Computed values

We ran r²SCAN on a (001)-oriented surface of Ni<sub>3</sub>O<sub>2</sub>(BO<sub>3</sub>) (space group No. 55) and found that its surface energy is 1.36 J/m2.
When a (021)-oriented surface of ScGeTe<sub>4</sub> (space group No. 36) is calculated with r²SCAN+D4, the surface energy is 0.21 J/m2.
We ran r²SCAN on a (101)-oriented surface of Na<sub>2</sub>Se<sub>2</sub>O<sub>7</sub> (space group No. 2) and found that its surface energy is 0.22 J/m2.
We ran r²SCAN+rVV10 on a (111)-oriented surface of Y<sub>2</sub>SiP (space group No. 63) and found that its surface energy is 1.10 J/m2.
We ran r²SCAN on a (001)-oriented surface of LuY<sub>2</sub>O<sub>2</sub>Se<sub>2</sub>Br (space group No. 107) and found that its surface energy is 0.28 J/m2.
We ran r²SCAN on a (100)-oriented surface of Ba<sub>2</sub>O (space group No. 129) and found that its surface energy is 0.29 J/m2.
When the (101) surface of YAu (space group Cmcm) is calculated with r²SCAN+rVV10, the surface energy is 1.29 J/m2.
We ran r²SCAN+rVV10 on a (011)-oriented surface of HgSnBi<sub>2</sub> (space group No. 59) and found that its surface energy is 0.51 J/m2.
When a (210)-oriented surface of B2 GdCd is calculated with r²SCAN, the surface energy is 1.09 J/m2.
When the (211) surface of TiMoIr₆ (space group Fm-3m) is calculated with r²SCAN, the surface energy is 3.25 J/m2.
We ran r²SCAN on a (01-18)-oriented surface of K<sub>3</sub>MnCrO<sub>8</sub> (space group No. 160) (NM calculation) (remark: may be polar) and found that its surface energy is 0.31 J/m2.
We ran r²SCAN+rVV10 on a (11-24)-oriented surface of KZnP (space group No. 194) and found that its surface energy is 0.63 J/m2.
When a (301)-oriented surface of AcCu<sub>2</sub>Zn<sub>9</sub> (space group No. 141) is calculated with r²SCAN, the surface energy is 1.34 J/m2.
We ran r²SCAN+rVV10 on a (0001)-oriented surface of Y<sub>3</sub>InN<sub>2</sub> (space group No. 194) and found that its surface energy is 1.64 J/m2.
When a (102)-oriented surface of CNSOF<sub>5</sub> (space group No. 62) is calculated with r²SCAN+rVV10, the surface energy is 0.12 J/m2.
When a (311)-oriented surface of LuB<sub>12</sub> (space group No. 225) is calculated with r²SCAN, the surface energy is 3.01 J/m2.